{"compound": "TiCl4 on the (001) face of fluorinated monoclinic HfO2 with 7.6 bridging F/nm²", "system": "adsorbed without dissociation, 0.95/nm²", "method": "r2SCAN+rVV10", "remark": "not checked against measurements; one of several forms of this termination; the surface is metastable, as it has a lower form", "adsorption energy E_ads (negative = exothermic) [eV]": -2.08}
{"compound": "gaseous WBr2", "method": "r2SCAN-D4//PBE0-D3(BJ)", "remark": "a ground state's spin is unsure", "relative energy of the triplet spin state with respect to the quintet [kJ mol⁻¹]": 59.5, "energy of the broken-symmetry singlet relative to the quintet [kJ/mol]": 58.8}
{"compound": "bond scission of adsorbed CH3F that gives CH3* and F* on molybdenum (111)", "method": "harmonic transition-state theory on r2SCAN+rVV10//rev-vdW-DF2", "remark": "the same calculation in rev-vdW-DF2 missed its lab check on barriers", "log10 of the forward rate constant in s⁻¹ at 200 °C": 5.2, "log10 of the forward rate constant in s⁻¹ at 300 °C": 6.3, "log10 of the forward rate constant in s⁻¹ at 400 °C": 7.1, "common logarithm of the rate constant of the back reaction in s⁻¹ per site, at 300 °C and unit coverages": -13.8, "log₁₀ of the surface reaction probability per collision from the gas phase at 300 °C": -3.9}
{"compound": "aqueous conversion of [TeCl3(OH)(H2O)] (distorted square pyramidal, singlet) to [TeCl3(OH)(H2O)2] (octahedral, singlet)", "system": "atom balance closed with H2O(liq)", "method": "r2SCAN-D4/SMD//B3LYP-D4 with no outer waters", "remark": "not checked against measurements", "ΔG°(25 °C) [kJ mol⁻¹]": 8.5}
{"compound": "N vacancy in a stack of monoclinic HfO2(010) between TiN(001) electrodes with 7.5 more O per nm²", "system": "topmost electrode plane facing the oxide at interface 1, 5 Ti ligands, N_s = 9.4×10¹³ cm⁻²", "method": "DFT-PBEsol", "remark": "one site in one model; the defect moves or rebonds away from this site; includes a wider rearrangement of the stack; not checked against measurements", "E_f at the electrode's E_F (N2 molecule reference) [eV]": -0.42}
{"compound": "bare TiN(100) slab", "system": "tricarbonyl(trimethylenemethane)ruthenium adsorbed on a full inhibitor layer of HCOOH (bound by HCOOH → CHO2* + ½ H2; 5.6 per nm²), lateral cell area: 1.78 nm²", "method": "r2SCAN+rVV10", "nearest molecule-to-inhibitor H-H distance [Å]": 2.14, "height of the precursor's Ru relative to the undisturbed layer's topmost non-H atom [Å]": 3.5, "total Bader charge of the adsorbed molecule [e]": 0.00}
{"compound": "metathesis reaction SiBr4 + Si2H6 → SiHBr3 + SiH3SiH2Br in the gas phase", "method": "PBE0-D3(BJ)//ωB97X-D3(BJ)", "remark": "not checked against measurements", "ΔH‡ (298 K, singlet path, vs. separated reactants) [kJ mol⁻¹]": 153.1}
{"compound": "V_O defect in amorphous In-Zn oxide, In/Zn = 5/1", "system": "structure 1, 174 atoms per cell, E_F = E_C, μ = ½E(O2)", "method": "HSE06 (relaxed in HSE06)", "remark": "a learned potential made the glass; not checked against measurements", "sum of the lowest formation energy and the long-range migration barrier, charge +2 [eV]": 2.44}